{"formula": "β-Si3N4", "sg": "P63/m", "case": "Ge on Si's site next to a vacancy of Si, charge -1, spin 1/2, about C1 symmetry, nucleus: N with 3 Si at 1.73 to 1.75 Å, 2.84 Å from the atom with the most spin", "xc": "DD-PBE0 on HSE06 geometries", "¹⁴N isotropic hyperfine coupling constant [MHz]": 2.93, "¹⁴N anisotropic hyperfine constant b (A∥ = a + 2b) [MHz]": 1.31, "¹⁴N nuclear quadrupole coupling constant [MHz]": -1.97, "net unpaired spin inside the atomic Voronoi polyhedron [electrons]": 0.021}